Mn_Mg in InMgBa2Ge2 (Pmm2) (1 of 4 replaced) was studied in GGA-PBEsol, where its density of states within about 0.4 eV of the Fermi energy equals 0.508 states/eV per atom, its spin polarisation near the Fermi level equals -12.13 %, its total spin moment per cell equals 3.476 μB and its largest atomic spin magnetic moment equals 3.381 μB. Within GGA-PBE, Ta2TiHfO8 (I4/mmm) (remark: doubtful) is found to have a density of states within about 0.4 eV of the Fermi energy of 0.497 states/eV per atom and a spin polarisation near the Fermi level of 83.12 %. Within r2SCAN+rVV10, Ta_W in WNbSe4 (P-3m1) (1 of 6 replaced) is found to have a density of states within about 0.4 eV of the Fermi energy of 0.478 states/eV per atom. C substituting for N (next to 2 Hf and 4 Ti) in HfTi5N6 (P-1) (1 in 12) was studied in GGA-PBEsol, where its density of states within about 0.4 eV of the Fermi energy equals 0.386 states/eV per atom. Within GGA-PBE, Re substituting for W in WMoGe2Si2 (P4mm) (1 in 4) is found to have a density of states within about 0.4 eV of the Fermi energy of 0.191 states/eV per atom. AlTa3C2 MAX phase was studied in GGA-PBEsol, where its density of states within about 0.4 eV of the Fermi energy equals 0.198 states/eV per atom. Mn substituting for W in WNb2 (P-3m1) (under +1% of biaxial strain in the (0001) plane ({111} on the underlying cubic axes), 1 in 9) was studied in r2SCAN+rVV10, where its density of states within about 0.4 eV of the Fermi energy equals 0.815 states/eV per atom. ordered Si0.5Sn0.5 (I-4m2) was studied in PBE+SOC, where its density of states within about 0.4 eV of the Fermi energy equals 0.132 states/eV per atom. Within GGA-PBEsol, Al2AgCo (P4/mmm) (-2.4% biaxial strain in the (001) plane, indexed on the ordered cell) is found to have a density of states within about 0.4 eV of the Fermi energy of 0.395 states/eV per atom, a spin polarisation near the Fermi level of 9.57 % and a largest atomic spin magnetic moment of 0.424 μB. Nb (Im-3m) was studied in r2SCAN+SOC, where its density of states within about 0.4 eV of the Fermi energy equals 1.351 states/eV per atom. Pt3Se2Te4 (Cm) was studied in r²SCAN, where its density of states within about 0.4 eV of the Fermi energy equals 0.275 states/eV per atom. Sc_Nb (site 1 of 2) in VNb2Ta3C3 (P3m1) (1 of 8 replaced) was studied in r²SCAN, where its density of states within about 0.4 eV of the Fermi energy equals 0.402 states/eV per atom.